## CrTlS$_2$ [P2$_1$/m, monoclinic]
r²SCAN results
average QTAIM charge of Tl: 0.55 e
average QTAIM charge of Cr: 1.41 e
average QTAIM charge of S: -0.98 e

## ScTbK$_2$Te$_4$ [P2/m, monoclinic]
r2SCAN+rVV10 shifted to the HSE06 gap results
index of refraction at 589 nm for light polarized perpendicular to the ab-plane: 2.68
b-axis refractive index at 589 nm: 3.17
refractive index at 589 nm for light polarized along a: 3.20

## C$_{11}$H$_{12}$N$_6$O$_3$ [Cc, monoclinic]
r2SCAN+rVV10 shifted to the HSE06 gap results
refractive index n at 31° from [100] (λ = 589 nm): 1.55
b-axis refractive index at 589 nm: 1.89
refractive index at 589 nm at 50° to the c axis: 2.12

## Pt$_5$YSb [P4/mmm, tetragonal]
r²SCAN results
orbital-resolved DOS at E$_F$ for Y 4d (eV⁻¹ per Y atom): 0.064
orbital-resolved DOS at E$_F$ for Pt 5d (eV⁻¹ per Pt atom): 0.10
orbital-resolved DOS at E$_F$ for Sb 5s (eV⁻¹ per Sb atom): 0.022
orbital-resolved DOS at E$_F$ for Sb 5p (eV⁻¹ per Sb atom): 0.24